Q: What does r2SCAN+rVV10, without spin-orbit coupling, over all directions give for trigonal Li2TiCl6 (P-31m, no. 162)?
A: The mean electron mass is 7.09 m_e.

Task: estimate the r2SCAN result for monoclinic Ba7W4O19 (C2/m, no. 12).
Answer: mean electron mass 1.56 m_e